* erbium titanate pyrochlore: r2SCAN+U shear modulus 115 GPa, Young's modulus 291 GPa
* AgAsSe2 in C2/c: r2SCAN+rVV10 shear modulus 12 GPa, Young's modulus 32 GPa